Computed values

We ran PET-OMat-S (machine-learned potential) on SrNi2As2 (space group I4/mmm, No. 139) and found that its ΔE_f is -0.66 eV per atom.
We ran LAK on MnFeTa2O8 (space group Cm, No. 8) (remark: doubtful: it includes the strain energy of another functional's geometry) and found that its ΔE_f is -2.69 eV per atom.
We ran PET-MAD-S 1.6 (machine-learned potential) on Y2Sc3N5 (space group Immm) and found that its ΔE_f is -2.06 eV per atom.
When IrSbTe (space group Pca2_1, No. 29) is calculated with PBE (remark: doubtful: it includes the strain energy of another functional's geometry), the ΔE_f is -0.40 eV per atom.
We ran PET-OMAD-S (machine-learned potential) on CdSnAsP (space group I2_12_12_1, No. 24) and found that its ΔE_f is -0.08 eV per atom.
When La4ScAlLu2O12 (space group Cm) is calculated with SevenNet-l3i5+D3(BJ) (machine-learned potential), the ΔE_f is -3.47 eV per atom.
When AlGa7N8 (space group P3m1) is calculated with PET-MAD-S 1.6+D3(BJ) (machine-learned potential), the ΔE_f is -0.85 eV per atom.
We ran LDA on TiNbSi4 (space group F222, No. 22) (remark: doubtful: it includes the strain energy of another functional's geometry) and found that its ΔE_f is -0.65 eV per atom.
We ran LDA on a sheet of TiMoTe4 (space group Pmn2_1, No. 31) (layer count 1) (remark: doubtful: it includes the strain energy of another functional's geometry) and found that its ΔE_f is -0.33 eV per atom.
We ran PBE on La3LuO6 (space group Cm, No. 8) (remark: doubtful: it includes the strain energy of another functional's geometry) and found that its ΔE_f is -3.33 eV per atom.
When CaCuP (space group P63/mmc) is calculated with PET-OMat-S (machine-learned potential), the ΔE_f is -0.88 eV per atom.
We ran LDA on TaNbAsP (space group Imm2) (remark: doubtful: it includes the strain energy of another functional's geometry) and found that its ΔE_f is -0.87 eV per atom.
When GeTe (space group P4/nmm, No. 129) is calculated with r²SCAN (remark: doubtful: it includes the strain energy of another functional's geometry), the ΔE_f is 0.01 eV per atom. In experiments on GeTe (R3m), the formation enthalpy is -7.8 kcal/mol (298 K).
We ran r²SCAN+rVV10 on NiAl (space group R-3m, No. 166) and found that its ΔE_f is -0.40 eV per atom. Measurements on NiAl (Pm-3m) find a formation enthalpy of -117 kJ/mol.
We ran PBEsol on Fe2CoNi (space group P4/mmm, No. 123) and found that its ΔE_f is 0.04 eV per atom.
We ran r²SCAN+SOC on anti-CdI2-type Ag2F (remark: doubtful: it includes the strain energy of another functional's geometry) and found that its ΔE_f is -0.84 eV per atom. When Ag2F (P-3m1) is measured, the formation enthalpy is -212 kJ/mol.